HSE06 ΔSCF on r²SCAN+rVV10 geometries run on α-cristobalite SiO2(101) with 4.9 Q³ silanols/nm², C atom (in C9H24HfN3O3; bonded to 2 H, N and C; one of 2 alike) of the adsorbed product of the step O-Hf(NEtMe)3* + O3 → O-Hf(NEtMe)2(NMeCHMe-OOOH)* (earlier: Hf(NEtMe)4 binds at O-H and loses NEtMe as HNEtMe), θ = 0.61 nm⁻² (remark: not checked against measurements; the product may have lower forms) finished: core-level C 1s binding-energy shift (relative to C bonded to 2 H, N and C in gaseous Hf(NEtMe)4) = -0.09 eV
HSE06 ΔSCF on r²SCAN+rVV10 geometries run on amorphous HfO2 with 6.7 OH per nm², C atom (in C5H9O2; bonded to 3 H and C; one of 3 alike) of reacted tBuCOOH (split into C5H9O2 (on Hf) and H (on O)), coverage 0.84 per nm² (remark: not checked against measurements; one small patch, and a learned potential made the glass; other products may be lower) finished: core-level C 1s binding-energy shift (relative to C bonded to 3 H and C in gaseous tBuCOOH) = -0.73 eV
RPBE ΔSCF on r²SCAN+rVV10 geometries run on H_fcc/Ru(0001) at θ_H = 1, C atom (in CHF; bonded to H and F, and to 2 Ru of the surface) of reacted CF (turned into CHF (with H from the slab, on Ru)), θ = 0.99 nm⁻² (remark: not checked against measurements; other products may be lower) finished: core-level C 1s binding-energy shift (relative to C bonded to 4 H in gaseous CH4, after adding the adsorbate-free surface's work function) = -1.24 eV